Computed values

compound, symmetry, method, volume [Å³ per atom]
W4Ge3Si5, Cm, AM05, 14.0
cesium potassium gold antimonide (CsK2Au3Sb2), R-3m, WC, 30.9